DFT results

formula	system	theory	nearest-neighbor C-Ga distance (charge state -1) [Å]	off-center distance of the C dopant, charge state -1 [Å]
beta-Ga<sub>2</sub>O<sub>3</sub>	C<sub>O</sub> center, Wyckoff position 4i, 3-fold coordinated by Ga, average bond length 1.87 Å	HSE06 hybrid DFT	1.87	0.08